DFT results

compound  theory  remark  hopping rate per path in the easiest direction at 400 °C [s⁻¹]
a single Co adatom on Pd(111)  transition-state theory on PBEsol  the same calculation in r2SCAN+rVV10 missed its lab check on barriers; only a scale, as the barrier is under 3 kT  1.7e+11